Computed values

With rev-vdW-DF2//PBE0-D3(BJ), we obtain for the gas-phase reaction CH3C(O)NCH2 → CH3CO + CH2N (remark: not checked against measurements) an enthalpy of reaction at 298 K of 303.5 kJ mol⁻¹.
With PBE0-D3(BJ), we obtain for the gas-phase reaction Ir(EtCp)(cod) + H2 → IrH(cod) + EtCpH (cod: 1,5-cyclooctadiene) (remark: not checked against measurements) an enthalpy of reaction at 298 K of 236.5 kJ mol⁻¹ and a reaction entropy at 298 K and 1 bar of 86 J/(mol K).
Calculations on the gas-phase reaction Y(NEtMe)3 + H2O → Y(NEtMe)2(OH) + HNEtMe with ωB97M-V//PBE0-D3(BJ) (remark: not checked against measurements) yield an enthalpy of reaction at 298 K of -77.1 kJ mol⁻¹, a reaction Gibbs energy, Δ<sub>r</sub>G, at T = 298 K and p = 1 bar of -93 kJ mol⁻¹, a reaction Gibbs energy, Δ<sub>r</sub>G, at T = 500 K and p = 1 bar of -105 kJ mol⁻¹ and a reaction Gibbs energy, Δ<sub>r</sub>G, at T = 700 K and p = 1 bar of -117 kJ mol⁻¹.
Calculations on the gas-phase reaction Rh(dmap)3 + NH3 → Rh(NH2)(dmap)2 + Hdmap (dmap: 1-dimethylamino-2-propoxo) with ωB97M(2)//PBE0-D3(BJ) (remark: not checked against measurements) yield an enthalpy of reaction at 298 K of 78.0 kJ mol⁻¹.
With RPBE//PBE0-D3(BJ), we obtain for the gas-phase reaction AlH2(iPr-amd) → AlH2(CH3) + CH3CH(CH3)NCNCH(CH3)CH3 (iPr-amd: N,N'-diisopropylacetamidinate) (remark: not checked against measurements) an enthalpy of reaction at 298 K of 196.1 kJ mol⁻¹.
With r²SCAN-D4//PBE0-D3(BJ), we obtain for the gas-phase reaction Ga(OtBu)3 + H2O → Ga(OH)(OtBu)2 + tBuOH (remark: not checked against measurements) an enthalpy of reaction at 298 K of 4.7 kJ mol⁻¹.
Calculations on the gas-phase conversion of AlH(CH<sub>3</sub>)<sub>2</sub> to AlH(CH<sub>3</sub>O)(CH<sub>3</sub>) via protonolysis by CH<sub>3</sub>OH with release of CH<sub>4</sub> with CCSD(T)//ωB97X-D3(BJ) yield a ΔH<sub>rxn</sub> at 298 K of -147.2 kJ mol⁻¹.
Calculations on the gas-phase ligand exchange Nb(CH3)3Cl2 + SiH2Cl2 → Nb(CH3)2Cl3 + SiH2ClCH3 with ωB97M-V//ωB97X-D3(BJ) (remark: not checked against measurements) yield a ΔH<sub>rxn</sub> at 298 K of -61.1 kJ mol⁻¹, a reaction Gibbs energy Δ<sub>r</sub>G at 100 °C and 1 bar of -62.4 kJ mol⁻¹, a reaction Gibbs energy Δ<sub>r</sub>G at 200 °C and 1 bar of -63.4 kJ mol⁻¹, a reaction Gibbs energy Δ<sub>r</sub>G at 300 °C and 1 bar of -64.5 kJ mol⁻¹ and a reaction Gibbs energy Δ<sub>r</sub>G at 400 °C and 1 bar of -65.7 kJ mol⁻¹.
Calculations on the gas-phase reaction BH2N(CH3)2 → CH3NCH2 + BH3 with r²SCAN-D4//PBE0-D3(BJ) (remark: not checked against measurements) yield an enthalpy of reaction at 298 K of 266.4 kJ mol⁻¹.
Calculations on the vapor-phase conversion of ScCl<sub>3</sub> and Si<sub>2</sub>H<sub>6</sub> into ScHCl<sub>2</sub> and SiH<sub>3</sub>SiH<sub>2</sub>Cl by exchange of ligands with r²SCAN-D4//ωB97X-D3(BJ) (remark: not checked against measurements) yield a ΔH<sub>rxn</sub> at 298 K of 143.5 kJ mol⁻¹.
Calculations on the gas-phase reaction Al(N(CH3)2)2Cl → AlH(N(CH3)2)Cl + CH3NCH2 with CCSD(T)//PBE0-D3(BJ) (remark: not checked against measurements) yield an enthalpy of reaction at 298 K of 163.9 kJ mol⁻¹.
With RPBE//PBE0-D3(BJ), we obtain for the gas-phase reaction SiF3N(CH3)2 → CH3NCH2 + SiHF3 (remark: not checked against measurements) an enthalpy of reaction at 298 K of 122.4 kJ mol⁻¹.
Calculations on the gas-phase reaction SiH2(NMe2)2 → Si(NMe2)2 + H2 with CCSD(T)//PBE0-D3(BJ) yield an enthalpy of reaction at 298 K of 132.0 kJ mol⁻¹.
With PBE0-D3(BJ), we obtain for the gas-phase reaction AlH(CH3)I → AlI + CH4 (remark: not checked against measurements) an enthalpy of reaction at 298 K of 61.2 kJ mol⁻¹ and a reaction entropy at 298 K and 1 bar of 99 J/(mol K).
With CCSD(T)//ωB97X-D3(BJ), we obtain for the gas-phase reaction WF6 + SiH(OSiH3)3 → WHF5 + SiF(OSiH3)3 (second reactant: a molecular model of a hydride; surface modeled: silica) (remark: not checked against measurements) a ΔH<sub>rxn</sub> at 298 K of 7.7 kJ mol⁻¹.
Calculations on the vapor-phase conversion of Mo(CO)5 into Mo(SiH3)2(CO)5 via Si2H6 oxidative addition with PW6B95-D3(BJ)//ωB97X-D3(BJ) (remark: the same calculation in ωB97M-V missed its lab check on transition metals' reaction enthalpies; the bond is only partly broken in the product) yield a ΔH<sub>rxn</sub> at 298 K of -63.9 kJ mol⁻¹.
Calculations on the gas-phase reaction AlH(N(CH3)2)2 → Al(N(CH3)2)2 + H with rev-vdW-DF2//PBE0-D3(BJ) (remark: not checked against measurements) yield an enthalpy of reaction at 298 K of 353.9 kJ mol⁻¹.
Calculations on the gas-phase reaction Ru(C2H5)Cp(CO)2 → Ru(C2H5)Cp(CO) + CO with RPBE//PBE0-D3(BJ) (remark: the same calculation in ωB97M-V missed its lab check) yield an enthalpy of reaction at 298 K of 146.0 kJ mol⁻¹.
With ωB97M(2)//PBE0-D3(BJ), we obtain for the gas-phase reaction ZnH(nPr) → Zn + C3H8 (remark: not checked against measurements) an enthalpy of reaction at 298 K of -41.2 kJ mol⁻¹.
With PBE0-D3(BJ), we obtain for the gas-phase reaction Al(EtCp)Cl2 → Al(EtCp)Cl + Cl (remark: not checked against measurements) an enthalpy of reaction at 298 K of 464.0 kJ mol⁻¹ and a reaction entropy at 298 K and 1 bar of 139 J/(mol K).
With r²SCAN-D4//ωB97X-D3(BJ), we obtain for gas-phase silyl group transfer between GeCl<sub>4</sub> and SiHCl<sub>3</sub> producing GeCl<sub>3</sub>SiCl<sub>3</sub> and HCl (remark: not checked against measurements) a ΔH<sub>rxn</sub> at 298 K of 45.3 kJ mol⁻¹.
With PBE0-D3(BJ), we obtain for the gas-phase reaction Rh(cod)Cp → Rh(cyclo[CH2CH2CHCHCH2CHCHCH]) + CpH (cod: 1,5-cyclooctadiene) (remark: not checked against measurements; a ground state's spin is unsure) an enthalpy of reaction at 298 K of 372.1 kJ mol⁻¹ and a reaction entropy at 298 K and 1 bar of 196 J/(mol K).
Calculations on the gas-phase reaction TeH(OtBu) → Te + tBuOH with PBE0-D3(BJ) (remark: not checked against measurements; spin-orbit coupling is treated only roughly) yield an enthalpy of reaction at 298 K of 45.3 kJ mol⁻¹ and a reaction entropy at 298 K and 1 bar of 121 J/(mol K).
Calculations on the gas-phase protolysis Ni(acac)2 + CH3OH → Ni(CH3O)(acac) + Hacac (Hacac: acetylacetone (enol), acac: acetylacetonate) with ωB97M-V//ωB97X-D3(BJ) (remark: this method missed its lab check on transition metals' reaction enthalpies; a ground state's spin is unsure) yield a ΔH<sub>rxn</sub> at 298 K of 105.5 kJ mol⁻¹, a reaction Gibbs energy Δ<sub>r</sub>G at 100 °C and 1 bar of 95.0 kJ mol⁻¹, a reaction Gibbs energy Δ<sub>r</sub>G at 200 °C and 1 bar of 92.2 kJ mol⁻¹, a reaction Gibbs energy Δ<sub>r</sub>G at 300 °C and 1 bar of 89.3 kJ mol⁻¹ and a reaction Gibbs energy Δ<sub>r</sub>G at 400 °C and 1 bar of 86.5 kJ mol⁻¹.
With PBE0-D3(BJ)//ωB97X-D3(BJ), we obtain for the vapor-phase conversion of SiF<sub>4</sub> and Si<sub>2</sub>H<sub>6</sub> into SiHF<sub>3</sub> and SiH<sub>3</sub>SiH<sub>2</sub>F by exchange of ligands (remark: not checked against measurements) a ΔH<sub>rxn</sub> at 298 K of 27.9 kJ mol⁻¹.
With ωB97M-V//ωB97X-D3(BJ) (ωB97X-V for some structures), we obtain for the gas-phase ligand exchange Ru(Me-amd)2(CO)2 + Si2H6 → RuH(Me-amd)(CO)2 + CH3NC(CH3)N(CH3)SiH2SiH3 (Me-amd: N,N'-dimethylacetamidinate) (remark: not checked against measurements) a ΔH<sub>rxn</sub> at 298 K of 6.2 kJ mol⁻¹, a reaction Gibbs energy Δ<sub>r</sub>G at 100 °C and 1 bar of -4.6 kJ mol⁻¹, a reaction Gibbs energy Δ<sub>r</sub>G at 200 °C and 1 bar of -8.3 kJ mol⁻¹, a reaction Gibbs energy Δ<sub>r</sub>G at 300 °C and 1 bar of -12.2 kJ mol⁻¹ and a reaction Gibbs energy Δ<sub>r</sub>G at 400 °C and 1 bar of -16.2 kJ mol⁻¹.
With PBE0-D3(BJ)//ωB97X-D3(BJ), we obtain for the gas-phase reaction HN(CH3)2 + Si(O)(OSiH3)3 → CH3NHCH2 + Si(OH)(OSiH3)3 (second reactant: a molecular model of a non-bridging oxygen, which is an Si-O radical; surface modeled: silica) (remark: not checked against measurements) a ΔH<sub>rxn</sub> at 298 K of -124.9 kJ mol⁻¹.
With r²SCAN-D4//ωB97X-D3(BJ), we obtain for the gas-phase conversion of ScBr<sub>3</sub> to ScBr<sub>2</sub>I via protonolysis by HI with release of HBr (remark: the same calculation in ωB97M-V missed its lab check on transition metals' reaction enthalpies) a ΔH<sub>rxn</sub> at 298 K of 11.9 kJ mol⁻¹.
Calculations on the gas-phase reaction Rh(iPr-amd)(cod) + H2 → RhH(cod) + HiPr-amd (cod: 1,5-cyclooctadiene, iPr-amd: N,N'-diisopropylacetamidinato) with ωB97M(2)//PBE0-D3(BJ) (remark: not checked against measurements) yield an enthalpy of reaction at 298 K of 157.5 kJ mol⁻¹.
Calculations on the gas-phase reaction BH2(OtBu) → BH2(OH) + Me2C=CH2 with ωB97M-V//PBE0-D3(BJ) (remark: not checked against measurements) yield an enthalpy of reaction at 298 K of 65.0 kJ mol⁻¹, a reaction Gibbs energy, Δ<sub>r</sub>G, at T = 298 K and p = 1 bar of 13 kJ mol⁻¹, a reaction Gibbs energy, Δ<sub>r</sub>G, at T = 500 K and p = 1 bar of -22 kJ mol⁻¹ and a reaction Gibbs energy, Δ<sub>r</sub>G, at T = 700 K and p = 1 bar of -56 kJ mol⁻¹.
With r²SCAN-D4//ωB97X-D3(BJ), we obtain for the gas-phase silylation Pt(MeCp)(CH3)3 + SiH4 → Pt(SiH3)(CH3)3 + MeCpH (MeCpH: 1-methylcyclopentadiene) (remark: not checked against measurements; a species has a lower, rearranged form) a ΔH<sub>rxn</sub> at 298 K of 73.4 kJ mol⁻¹.
With ωB97M-V//PBE0-D3(BJ), we obtain for the gas-phase reaction Mg(NMe2)2 → MgH(NMe2) + MeN=CH2 (remark: not checked against measurements) an enthalpy of reaction at 298 K of 127.6 kJ mol⁻¹, a reaction Gibbs energy, Δ<sub>r</sub>G, at T = 298 K and p = 1 bar of 78 kJ mol⁻¹, a reaction Gibbs energy, Δ<sub>r</sub>G, at T = 500 K and p = 1 bar of 41 kJ mol⁻¹ and a reaction Gibbs energy, Δ<sub>r</sub>G, at T = 700 K and p = 1 bar of 5 kJ mol⁻¹.